According to a mean-field microkinetic model on RPBE//rev-vdW-DF2 (worse than guessing on published processes), thermal atomic layer deposition of Rh on Rh(100) from Rh(acac)(CO)2 and Si2H6, with the metal precursor dosed first (doses: 10 Pa for 2 s then 100 Pa for 10 s, with 5 s purges, acac: acetylacetonate) (remark: this model missed its lab check; the model has no sink for the precursor's carbon, so any that stays limits growth; saturation is unsure, as dense layers rebuild the surface; no growth of Rh, with solid RhSi favoured; that may be false, as this functional puts deposition too far uphill) has a net Rh growth per cycle at 100 °C of 0.00 atoms/nm², a net Rh growth per cycle at 200 °C of 0.00 atoms/nm², a net Rh growth per cycle at 300 °C of 0.00 atoms/nm² and a net Rh growth per cycle at 400 °C of 0.00 atoms/nm².